We ran PBE0-D3(BJ)/SMD//B3LYP-D4 with 12 explicit outer waters on the aqueous equilibrium [Bi(OH)3(H2O)] ⇌ [Bi(OH)4]⁻ + H⁺ (remark: the same calculation in ωB97M-V/SMD missed its lab check; the method's mean absolute error on like measurements is 2.2 log units) and found that its pKa at 25 °C is 10.7.
When cleavage through a sheet of Sc on Al sites in the (111) plane of cubic Al (Fm-3m) (Γ_Sc = 3.63 nm⁻² (1 per 4 primitive 2D cells), cell charge q = 0, cleaved between atomic planes spaced by 2.30 Å) is calculated with PBEsol on rescaled r2SCAN geometries (remark: not checked against measurements), the change in the rigid work of separation per Sc atom (from the pure crystal's) is 0.18 eV, the peak traction (in rigid separation, estimated at r2SCAN's peak opening) is 13.1 GPa and the relative change in the peak traction (from the pure crystal's, estimated at r2SCAN's peak opening) is 7.7 %.
We ran ωB97M-V/SMD//B3LYP-D4 with no outer waters on the ligand substitution [Bi(H2O)8]³⁺ + CH2N5⁻ → [Bi(CH3N5)(OH)(H2O)5]²⁺ + 2 H2O in water (ligand, in any protonation state: 5-aminotetrazolate) (remark: this method missed its lab check; the method's mean absolute error on like measurements is 8.1 log units) and found that its log10 of the binding constant at 25 °C is 9.7 and its standard Gibbs energy of reaction at 25 °C is -55.3 kJ/mol.
We ran DFT-PBEsol on the band of the antisymmetric Si-O stretch of O bonded to two Si (one mode per cell) at the reacting site after the step O-H* + SiPh(OMe)3 → O-SiPh(OMe)2* + MeOH on a-SiO2 with 4.1 surface OH sites per nm² (lateral cell size 1.5 nm²) (remark: not checked against measurements; one small patch, and a learned potential made the glass; the product may have lower forms; rough, from few k-points) and found that its infrared intensity (per cell, summed over both in-plane directions) is 400 km/mol.
We ran transition-state theory on optB88-vdW//r2SCAN+rVV10 on the reaction RuO4 → RuO3* + O* at a full inhibitor layer of butyl(dimethylamino)dimethylsilane (bound by SiMe2(nBu)(NMe2) → SiC8H20N* + ½ H2; 1.9 per nm²), less one molecule per cell, on bare Ru(0001) (1.57 nm² cell, gas at 10 Pa) (remark: not checked against measurements; an unconfirmed saddle; with estimated vibrations) and found that its log10 of the reaction probability per collision (250 °C) is 0.0.
When a freestanding Hf0.5Zr0.5O2 membrane with (-111) faces and 3 cation layers, derived from the monoclinic P21/c polymorph (Hf planes alternating with Zr planes, no capping or adsorbates) is calculated with one-shot HSE06 on r2SCAN+rVV10 orbitals and geometries (remark: not checked against measurements; the k-mesh can miss a band edge), the electron affinity (from the bulk band edge, mean of both faces) is 2.49 eV.
When atomic F adsorbed on N-terminated ε-TaN(10-11) is calculated with rev-vdW-DF2 (remark: this method missed its lab check), the adsorption energy (negative if bound) is -6.26 eV and the formation energy (against HF(g) and H2(g)) is -2.37 eV.
We ran DFT-PBEsol on a single Ru adatom on Cu(100) with Ir in a quarter of its top layer (remark: the same calculation in r2SCAN+rVV10 missed its lab check on metal adatoms; the adatom is metastable, as it's lower once it enters or rearranges the surface; the added element's arrangement is assumed) and found that its adsorption energy from the free atom (negative if bound) is -5.355 eV.
When the reaction Si-H* + SiH3Cl → Si-SiH3* + HCl on Si(110) slab with one H adsorbed on each Si atom of the top layer (lateral cell area: 1.25 nm²) is calculated with ωB97M-V//r2SCAN+rVV10 (remark: r2SCAN+rVV10 missed its lab check on barriers), the activation barrier (from the adsorbed state) is 2.54 eV and the transition-state energy (relative to the separated reactants) is 2.27 eV.
When an O atom (bonded to 3 In; 3.60 Å from the defect) at an O vacancy holding two H (charge 0; as two H on metals; the missing O was bonded to 4 In; nearest metals In at 2.1 Å, In at 2.4 Å, In at 2.7 Å, In at 2.8 Å and In at 3.5 Å) in In2O3 (amorphous) is calculated with LAK on r2SCAN geometries (remark: such values missed their lab check; a learned potential made the glass; includes a lasting rearrangement of the glass), the quadrupole coupling C_Q of ¹⁷O is 5.41 MHz.
We ran DFT-HSE06 on the point defect Si_Hf in monoclinic HfO2 (P21/c) (+1 charge state, S = 1/2, symmetry close to C1) and found that its net spin on all the Hf atoms is -0.02 electrons, its net spin on all the O atoms is 1.03 electrons and its net spin on all the Si atoms is -0.01 electrons.
When Be-doped wurtzite AlN with 6.25% cation substitution and compensating N vacancies on 2.08% of N sites (zero stress, one Al45Be3N47 SQS supercell, best unconstrained minimum-energy path found for switching 48 f.u.) is calculated with r2SCAN+rVV10 (remark: not checked against measurements), the switching barrier is 80.0 meV per formula unit.